Calculated properties

optB86b-vdW on r2SCAN geometries predicts that antimony impurity atoms dissolved in tetragonal Ta4N5 [I4/m, tetragonal] (rich limits from the elemental reference phases or the onset of spontaneous vacancy formation, neglecting secondary compound phases) (remark: not checked against measurements; a lower, disordered structure isn't counted; a lower resting form isn't counted; this route is in doubt) has an activation energy for interstitial diffusion at equilibrium under Ta-rich conditions, referenced to the most stable site of 5.63 eV and an activation energy for interstitial diffusion at equilibrium under N-rich conditions, referenced to the most stable site of 6.79 eV. PBEsol + Landauer transport predicts that a RuAl bicrystal (CsCl structure type) with Al atoms replaced by Co at its Σ9 (221)[1-10] symmetric tilt boundary (solute coverage 1.25 atoms/nm²) (remark: the same calculation in r2SCAN missed its lab check on pure metals' clean boundaries; what a magnetic solute adds depends strongly on the functional; the functionals differ on the solute's moment; may not be converged) has a spin-up channel area-specific resistance of 1.91 fΩ m² and a specific resistance for spin-down electrons of 2.13 fΩ m². r2SCAN+rVV10 gives a surface O atom (bonded to Si, and to Ga of the adsorbate; accepting an H bond from O; 0.1 Å below the adsorbate-free surface's top heavy atom) beside reacted Ga(NEt2)3 (turned into C12H31GaN3 (with H from the slab, on O)) on α-cristobalite SiO2(101) surface with 4.9 single silanol groups per nm² (0.61 nm⁻² coverage) (remark: other products may be lower) an O-Si bond distance of 1.59 angstrom, a distance from surface O to the bonded Ga atom of the adsorbate of 1.84 angstrom and a H···A distance as acceptor A in O–H···A of 2.10 angstrom. r2SCAN-D4/SMD//B3LYP-D4 with no outer waters predicts that the aqueous conversion of [Fe(C2H4NO2)2(H2O)2] (octahedral, quintet, ligand bound by 2 amine N and 2 carboxyl O) to [Fe(C2H4NO2)2(H2O)] (trigonal bipyramidal, quintet, ligand bound by 2 amine N and 2 carboxyl O) (balanced by liquid water; ligand, in any protonation state: glycinate) (remark: not checked against measurements) has a ΔG°(25 °C) of 2.3 kJ mol⁻¹. PBEsol (partly with r2SCAN force constants) + T-matrix and Boltzmann transport predicts that a Bi substitutional on Si in β-trisilicon tetranitride [P6_3/m, hexagonal] (charge state -1, off-site Bi (interstitial–vacancy-like), free-carrier scattering neglected, defect concentration 1×10²⁰ cm⁻³, 300 K, RTA) (remark: the same calculation in r2SCAN missed its lab check on dopants that give free carriers; the defect's scattering is probably a little low; this method makes the pure crystal's conductivity far too high) has a phonon frequency at 50% thermal conductivity accumulation of 5.0 THz and a Λ_ph at 50% cumulative κ_ph of 36 nm. r2SCAN ΔSCF on r2SCAN+rVV10 geometries gives a C atom (in C2H6In; bonded to 3 H and In; one of 2 alike) of reacted InMe3 (split into C2H6In (on O) and CH3 (on Al)) on bare amorphous Al2O3 (coverage 0.90 per nm²) (remark: not checked against measurements; one small patch, and a learned potential made the glass; other products may be lower) a C 1s binding energy shift with respect to C bound to 3 H and one In in gaseous trimethylindium of 0.02 eV, a C 1s ΔE_i, initial-state part, relative to C bonded to 3 H and In in gaseous TMIn of 0.85 eV and a final-state effect in the C 1s core-level binding energy shift with respect to C coordinated to 3 H and In in gas-phase TMIn of -0.83 eV. HSE06 ΔSCF on r2SCAN+rVV10 geometries gives an N atom (bonded to 2 C and Hf; N-C 1.45 Å, N-Hf 2.08 Å) of intact adsorbed Hf(NEtMe)4 on amorphous InGaZnO4 with 6.9 OH per nm² (coverage 0.43 per nm²) (remark: its lab check passed, but had no case like this; one small patch, and a learned potential made the glass; the surface is metastable, as it has a lower form; at best metastable, as a reacted form is lower) a BE(N 1s) relative to E_vac of the surface prior to adsorption (single-line experimental calibration) of 402.27 eV. r2SCAN+rVV10 gives the etch step (*Ge)GeF3 + HCl(g) → *GeH + GeClF3(g) (HCl breaking the last Ge-Ge back bond; once the site has reacted with 2 HF) on Ge(111) with a single hydrogen atom chemisorbed on each first-layer germanium atom (cell area 1.25 nm²) (remark: not checked against measurements; may include the relief of strain in an etched pit) an E(separated products) − E(separated reactants) of 0.05 eV, a ΔE_rxn from isolated reactants to adsorbed products (before desorption) of -0.28 eV and a desorption energy of the gas-phase product of 0.33 eV. LAK on r2SCAN geometries predicts that an In atom (bonded to 5 O; 2.63 Å from the defect) at an O vacancy with one H 3.6 Å away (charge -1; as H on metal; the missing O was bonded to 3 In and 1 Ga; the metals nearest to the vacant site are Ga at 1.3 Å, In at 1.7 Å, In at 2.6 Å, In at 2.6 Å and In at 3.7 Å) in amorphous In-Ga oxide (In:Ga = 3:1) (remark: such values missed their lab check, which had only other elements; a learned potential made the glass; metals trap two of the electrons, and in HSE06 such forms are almost never as stable as charge +1) has a nuclear quadrupole interaction constant C_Q(¹¹⁵In) of -191 MHz. rev-vdW-DF2//r2SCAN+rVV10 predicts that the reaction P(SiH3)3(g) → P(SiH3)2* + SiH3* (dissociative adsorption; P(SiH3)2 goes to the Si adatom and SiH3 to the Si rest atom) at an adatom and the nearest rest atom (bare Si and bare Si) on clean silicon (111) surface with a 2×2 array of adatoms (1.54 nm² supercell) (remark: r2SCAN+rVV10 missed its lab check on barriers; a spin crossing wasn't calculated) has a transition-state energy relative to the separated reactants of -0.81 eV and a reverse activation energy of 1.46 eV. PBE0-D3(BJ)//ωB97X-D3(BJ) gives the reactant complex of the gas-phase ligand exchange Mo((CH3)3CN)2Cl2 + BH3 → MoH((CH3)3CN)2Cl + BH2Cl (singlet state) (remark: not checked against measurements) a relative enthalpy at 298 K (vs. separated reactants) of -137.4 kJ mol⁻¹. RPBE//rev-vdW-DF2 predicts that the reaction Co(CO)3(NO)* → Co(CO)3* + NO* on Si-terminated CoSi2(111) precovered with 5.4 CH3 per nm² (1.12 nm² cell) (remark: the surface itself rearranges; any barrier to entering the layer is left out) has a transition-state energy relative to the gas-phase reactant of 1.12 eV. r2SCAN+rVV10//rev-vdW-DF2 gives the surface reaction CH3C(C)O* ⟶ CH3CC* + O* over Si-terminated MnP-type RhSi (011) (b < a < c) bearing 15.2 Si per nm² of precoverage (supercell area of 1.58 nm²) (remark: the same calculation in rev-vdW-DF2 missed its lab check on clean surfaces' barriers; the barrier may be too high, as the path starts above the reactants' lowest state; the surface itself rearranges; the clean surface was searched harder than the layer) a ΔΔE_TS (covered − clean, each vs. gas phase) of -0.77 eV. HSE predicts that a Pt interstitial in triclinic Ge4Se3S [P-1, triclinic] (atomically ordered alloy, each species in equilibrium with its pure elemental phase) (remark: a lower state may be missing; a hybrid suits this metal reservoir poorly; not checked against measurements) has a midgap formation energy of 0.01 eV, a stable charge state q at midgap E_F of 0.00 e, a formation energy in the +2 charge state with the Fermi level at the valence band maximum of -0.52 eV and a formation energy in the 0 charge state with the Fermi level at the valence band maximum of 0.01 eV. transition-state theory on r2SCAN+rVV10 predicts that one H2O molecule in amorphous Na2Si2O5 network (remark: not checked against measurements; a learned potential made the glass; for the intact gas, which may also react with the glass; uncertain by an order of magnitude or more; a real film may be far more permeable; in some cells one of the path's saddles is unconfirmed, so the barrier may be too low, or a lower path may be missing) has a lg P at 200 °C (permeability P in mol/(m·s·Pa), dilute permeant, median over 5 cells) of -18.1 and a lg P at 400 °C (permeability P in mol/(m·s·Pa), dilute permeant, median over 5 cells) of -17.5. r2SCAN+rVV10 predicts that the reaction Si-O + HCl → Si-Cl + H-O of one molecule with one Si-O bond in borosilicate glass with four B to 15 Si (modelled as Si30B8O72) (at one 1.62 Å bond picked as typical, with the attacked Si bonded to 4 O, and the leaving O to 2 Si at an angle of 151° to the bond) (remark: barely checked against measurements; the glass is a bond-switching model; probably about 0.2 eV too low, to judge by coupled cluster on molecules) has a relative TS energy ΔE_TS (w.r.t. the gas-phase reactant and guest-free glass) of 1.53 eV and an E_a (from the molecule's lowest state next to the bond) of 1.98 eV. LAK ΔSCF on r2SCAN geometries gives a Ga atom (neighbours O at 1.83, 1.84, 1.89 and 1.90 Å; nearest metal Zn at 2.78 Å; 2.92 Å from the defect) at an O vacancy (charge +2; the missing O was bonded to 1 Ga and 2 Zn; nearest metals Zn at 1.8 Å, Zn at 1.8 Å, Ga at 2.9 Å, Zn at 3.1 Å and Zn at 3.5 Å) in amorphous gallium zinc oxide with an atomic Ga:Zn ratio of 1:5 (remark: not checked against measurements; a learned potential made the glass; without the cell's charged background, about 0.2 eV higher per unit of positive charge) a Ga 2p core-level shift (CLS) from the mean Ga binding energy in the pristine film of 0.61 eV. r2SCAN+rVV10 on r2SCAN geometries gives an excess Ag atom dissolved in fluorosilicate glass (SiOF) at 7% F (net charge 0, mean of per-cell minimum-energy sites) (remark: not checked against measurements; the glass is a bond-switching model) an E_sol (ref. bulk Ag) of 2.63 eV and an insertion energy relative to an isolated Ag atom of -0.54 eV. r²SCAN predicts that interstitial Re in MoC [P-6m2] (remark: not checked against measurements; it pushes an atom of Mo off its site) has a dissolution energy of Re, referenced to bulk Re of 9.21 eV. HSE predicts that a Fe interstitial in β-gallia [C2/m, monoclinic] (remark: a lower state may be missing; a further charge may be stable; this method missed its lab check) has a highest thermodynamically stable charge state of 3 e. PBEsol at r2SCAN's lattice gives a complex of a N vacancy and a B substitutional on Al in wurtzite aluminium nitride (charge +1, Cs symmetry, local vibrational mode: the highest of 2) (remark: may lie within the host's longitudinal optical band) an ω_harm of 966 cm⁻¹. harmonic transition-state theory on rev-vdW-DF2 predicts that the reaction Si2H6* → SiH3SiH2* + H* on Ru/Si-terminated CsCl-type RuSi(110) precovered with 7.2 Cl per nm² (0.97 nm² cell) (remark: this method missed its lab check on clean surfaces' barriers; the surface itself rearranges; the layer rearranges into a higher form than its reference, and a lower one may exist) has a log10 of the rate constant of the forward reaction in s⁻¹ at 200 °C of 3.7, a log10 of the rate constant of the forward reaction in s⁻¹ at 300 °C of 5.4 and a log10 of the rate constant of the forward reaction in s⁻¹ at 400 °C of 6.5. RPBE on r2SCAN+rVV10 geometries predicts that WZ Al0.75Y0.25N(0001) between (0001)-oriented hafnium plates with no voltage across them (thickness: 8 cation planes, alloy ordering: zigzag chains of the minority cation, electrodes: hcp Hf strained to the film, domain state: single) (remark: the same calculation in HSE06 missed its lab check; the electrode is strained by up to 5.0%; an interface reacted; a band edge may be pinned at the Fermi level) has an n-type Schottky barrier with polarisation pointing away from the interface of 0.24 eV, an electron Schottky barrier height with polarization pointing toward the interface of 0.78 eV, a hole injection barrier at the electrode from which the polarization points away of 2.61 eV and a hole injection barrier at the electrode to which the polarization points of 2.08 eV. PBEsol ΔSCF on r2SCAN+rVV10 geometries gives a C atom (bonded to H and 2 C, and to 2 Mo of the surface; one of 2 alike) of intact adsorbed Ru(acac)3 on clean (110) surface of molybdenum (0.65 nm⁻² coverage) (remark: its lab check passed, but had no case like this; partly dissociated, with a bond stretched by over 18%; at best metastable, as a reacted form is lower) a C 1s core-level binding energy (CLBE, Fermi-level reference, aligned to one measured peak) of 284.50 eV. CCSD(T) with measured sublimation enthalpies and rev-vdW-DF2's formation energy of the solid predicts that the reaction Ti(N(CH3)2)3Cp(g) + 8 Al(CH3)2Cl(g) + 9/2 H2(g) → Al3Ti(s) + AlCp(g) + 4 Al(CH3)Cl2(g) + 3 HCN(g) + 15 CH4(g) has a reaction enthalpy ΔH at T = 298 K of -2.40 eV. r²SCAN predicts that substitutional antimony on an tungsten site in a-W64B20N16 (unweighted average over sites) (remark: a learned potential made the glass) has a QTAIM charge of Sb of 0.21 e, a Bader volume of Sb of 16.8 Å^3, a magnetic moment per Sb atom of 0 μ_B and a NN distance around Sb of 2.33 angstrom. r2SCAN ΔSCF on r2SCAN+rVV10 geometries predicts that an I atom (bonded to 2 Ni of the surface) of reacted HfI4 (split into HfI2 (on Ni and Si), I (on Ni) and I (on Si)) on clean NiSi(010) slab (Miller indices referred to the Pnma cell with b shortest) (0.89 nm⁻² coverage) (remark: not checked against measurements; the thin slab distorts; the surface is metastable, as it has a lower form; other products may be lower) has a ΔBE(I 3d5/2) vs. I bonded to Hf in HfI4(g) (adsorbate-free surface work function Φ added) of -2.72 eV, an I 3d5/2 BE shift, initial-state part (adsorbate-free surface WF added, reference: I bonded to Hf in gas-phase HfI4) of -0.19 eV and an I 3d5/2 BE shift due to final-state effects, referenced to I bound to Hf in HfI4 vapor (WF of the adsorbate-free surface added to the BE) of -2.53 eV. HSE06-D3//r2SCAN+rVV10 predicts that SiMe3Cl adsorbed on GaN(10-10), with one OH on each top Ga and one H on each top N (coverage 1.01 per nm², reacted: split into SiC3H10O (with OH from the surface, unbound) and Cl (on Ga), 1 Si-Cl bond opened) (remark: not checked against measurements; other products may be lower) has a reactive adsorption energy E_ads vs. gas-phase adsorbate (more negative = stronger binding) of -1.41 eV. r²SCAN gives C on O's site next to Y on Zr's site in HfZrO4 [Pc] (polar orthorhombic phase, Hf and Zr in alternate (001) planes, charge +1, on the O site with 2 Zr at 2.04 to 2.16 Å and 1 Hf at 2.13 Å, atom: Y with 7 O at 2.20 to 2.84 Å and 1 C at 2.60 Å, part of the defect) an Y Bader charge q (ground state) of 2.23 e. RPBE//rev-vdW-DF2 predicts that CH3 adsorbed on Si-terminated NbSi2(10-12) precovered with 3.9 N(CH3)2 per nm² (1.53 nm² cell) (remark: the same calculation in rev-vdW-DF2 missed its lab check on clean surfaces) has a chemisorption or physisorption energy (negative if bound) of -1.36 eV and a change in adsorbate binding energy from the clean surface (positive = weakened, negative = strengthened) of 0.67 eV. r²SCAN predicts that Ge on Si's site next to S on C's site in 4H-SiC [P63mc] (on the hexagonal site of C and the hexagonal site of Si, net spin 1 μB at charge +1 and 0 μB at charge 0) (remark: the pair isn't bound at some charges; such barriers missed their lab check, and real ones can be far lower) has a classical electron-capture energy barrier from the crossing of the configuration-coordinate curves, initial charge +1 of 0.00 eV, a nonradiative electron capture barrier in the Marcus approximation, charge state +1 before capture of 0.01 eV, a classical barrier for hole capture at charge state 0 (configuration-coordinate diagram) of 1.49 eV and a ΔE_b for h⁺ capture (Marcus), initial charge state 0 of 2.42 eV. r²SCAN predicts that Ar diffusing interstitially in tetragonal TiAlN2 [I4_1/amd, tetragonal] (at rest Ar takes a site of N and pushes that atom out, at the highest saddle for diffusion within the (001) plane, Ar next to 2 Al and 4 N and 2 Ti, host Al/N displaced off the lattice sites) (remark: rough, from a coarse k-mesh) has an Ω_rel of 29.4 Å^3.